Computed values

| Crystal | Symmetry | System | Theory | Computed band gap [eV] |
|---|---|---|---|---|
| Rb2NaMnH6 | No. 164 | (11-20) surface, 8.9 Å slab | HSE | 1.5 |
| InAl3P4 | Cm | (010) surface, 7.9 Å film | HISS | 2.9 |